First-principles data

## ScPd9Bi2 (space group P4/mmm)
r2SCAN meta-GGA results
field gradient Vzz (Sc): 0.68 ×10²¹ V/m²
field gradient's asymmetry (Sc): 0.00
quadrupole coupling size (Sc): 3.61 MHz
highest NQR line (Sc): 0.774 MHz
field gradient Vzz (Bi): 7.97 ×10²¹ V/m²
field gradient's asymmetry (Bi): 0.00

## B-Ta2O5 (space group C2/c)
r2SCAN meta-GGA results
bulk modulus: 139 GPa

## Ca6Mg5Al2Si11O36 (space group P1, #1)
r²SCAN shifted to the HSE06 gap results
refractive index at long wavelengths: 1.66
electronic permittivity: 2.77
refractive index at 589 nm: 1.68
birefringence at long wavelengths: 0.029
birefringence at 589 nm: 0.030
Abbe number: 75

## CsK3O2 (space group Pn-3m)
HSE06 hybrid DFT results
calculated least direct gap: 2.73 eV
calculated band gap with spin-orbit coupling: 2.69 eV

## Sr2InGaS5 (space group Cmc21, #36)
HSE06 hybrid DFT results
calculated band gap: 2.85 eV

## Co8Al (space group I4/mmm, #139)
r2SCAN meta-GGA results
mean Bader charge (Co): -0.23 e
mean Bader charge (Al): 1.86 e

## C5H15NO7P2 (space group P-1, #2)
r²SCAN+rVV10 results
nearest neighbours (H–O): 0.98 Å
nearest neighbours (H–N): 1.03 Å
nearest neighbours (C–H): 1.09 Å
nearest neighbours (P–O): 1.49 Å

## Ca2Ni4AlGe3 (space group P-4m2, #115)
r2SCAN meta-GGA results
volume: 16.1 Å³/atom

## Mn3AlC2 (space group P63/mmc, #194)
r2SCAN meta-GGA results
interband ε2 (0.5 eV): 48
interband ε2 (0.75 eV): 25
interband ε2 (1 eV): 19
interband ε2 (1.25 eV): 17
interband ε2 (1.5 eV): 21
interband ε2 (2 eV): 22

## YBi2MnO6 (space group P1, #1)
r²SCAN+U results
nearest neighbours (Mn–O): 1.92 Å
nearest neighbours (Bi–O): 2.17 Å
nearest neighbours (Y–O): 2.17 Å

## In2Sn5Bi2 (space group C2/m)
HSE06 hybrid DFT results
calculated band gap with spin-orbit coupling: 0.00 eV

## gallium(III) arsenate (space group C2221, #20)
HSE06 hybrid DFT results
calculated least direct gap: 5.44 eV
calculated band gap with spin-orbit coupling: 5.44 eV

## ordered ZnSe0.2S0.8 (space group I-4m2, #119)
r2SCAN meta-GGA results
bulk over shear modulus: 2.20
longitudinal sound speed: 5.26 km/s
transverse sound speed: 2.80 km/s
mean sound speed: 3.13 km/s
Debye temperature: 342 K
minimum lattice thermal conductivity: 0.82 W/(m K)

## Hf5FeZn4 (space group P4/mmm, #123)
r2SCAN meta-GGA results
states at the Fermi level per eV per atom of its element (Hf 5d): 0.52
states at the Fermi level per eV per atom of its element (Fe 3d): 0.39
states at the Fermi level per eV per atom of its element (Zn 3d): 0.009

## Lu3C2H (space group Immm, #71)
r2SCAN meta-GGA results
field gradient Vzz (C): -0.67 ×10²¹ V/m²
field gradient's asymmetry (C): 0.74
field gradient Vzz (H): 0.16 ×10²¹ V/m²
field gradient's asymmetry (H): 0.20
quadrupole coupling size (H): 0.011 MHz
highest NQR line (H): 0.009 MHz

## LaCuSb (space group P-6m2, #187)
r2SCAN meta-GGA results
resistivity times mean free path along worst axis: 18.9 ×10⁻¹⁶ Ω m²